{"compound": "Sn₅Ag₃P₆", "space_group": "I4̄3m", "system": "temperature: 900, bands: hse06, carriers: electrons, doping: 19", "method": "r2SCAN's bands fitted to HSE06's (with spin-orbit coupling)", "HSE06+SOC band gap of the bands used [eV]": 0.98}
{"compound": "CdHgTe₂", "space_group": "I4̄2d", "system": "temperature: 600, bands: hse06, carriers: holes, doping: 19", "method": "r2SCAN's bands fitted to HSE06's (with spin-orbit coupling)", "HSE06+SOC band gap of the bands used [eV]": 0.43}
{"compound": "sulvanite Cu3NbTe4", "space_group": "P-43m", "system": "temperature: 900, bands: hse06, carriers: electrons, doping: 19", "method": "r2SCAN's bands fitted to HSE06's (with spin-orbit coupling)", "HSE06+SOC band gap of the bands used [eV]": 1.46}
{"compound": "antiperovskite Li₃HTe", "system": "temperature: 900, bands: hse06, carriers: holes, doping: 19", "method": "r2SCAN's bands fitted to HSE06's (with spin-orbit coupling)", "HSE06+SOC band gap of the bands used [eV]": 3.62}